Computed values

rhombohedral CdInPS in R3m was studied in r2SCAN+rVV10, where its mean Bader basin volume (Cd) equals 21.2 Å³, its mean Bader basin volume (In) equals 20.9 Å³, its mean Bader basin volume (P) equals 29.7 Å³ and its mean Bader basin volume (S) equals 29.4 Å³.
Within r2SCAN+rVV10, TaIrTe4 in Pmn21 is found to have a mean Bader basin volume (Ir) of 19.4 Å³, a mean Bader basin volume (Ta) of 14.9 Å³ and a mean Bader basin volume (Te) of 31.5 Å³.
PdTiO4 in I41md was studied in r²SCAN, where its mean Bader basin volume (Pd) equals 10.8 Å³, its mean Bader basin volume (Ti) equals 6.8 Å³ and its mean Bader basin volume (O) equals 11.4 Å³.
Within r²SCAN, orthorhombic Sc₆Mg₅Bi intermetallic in Cmmm is found to have a mean Bader basin volume (Sc) of 17.7 Å³, a mean Bader basin volume (Mg) of 25.6 Å³ and a mean Bader basin volume (Bi) of 44.2 Å³.
cubic FeNi intermetallic in Fd3̄m was studied in r²SCAN, where its mean Bader basin volume (Fe) equals 10.9 Å³ and its mean Bader basin volume (Ni) equals 11.5 Å³.
Within r2SCAN+U, orthorhombic thallium cobalt protactinium oxide TlCo₂PaO₆ in Cmcm is found to have a mean Bader basin volume (Tl) of 35.6 Å³, a mean Bader basin volume (Co) of 10.9 Å³, a mean Bader basin volume (Pa) of 15.9 Å³ and a mean Bader basin volume (O) of 16.8 Å³.
hexagonal TlTaSi₃O₉ in P6̄c2 was studied in r²SCAN, where its mean Bader basin volume (Tl) equals 30.8 Å³, its mean Bader basin volume (Ta) equals 8.8 Å³, its mean Bader basin volume (Si) equals 2.8 Å³ and its mean Bader basin volume (O) equals 16.4 Å³.
orthorhombic PbCu₃V₂O₈Cl₂ in Ibam was studied in r2SCAN+U, where its mean Bader basin volume (Pb) equals 21.6 Å³, its mean Bader basin volume (Cu) equals 10.1 Å³, its mean Bader basin volume (V) equals 7.4 Å³, its mean Bader basin volume (O) equals 13.9 Å³ and its mean Bader basin volume (Cl) equals 27.1 Å³.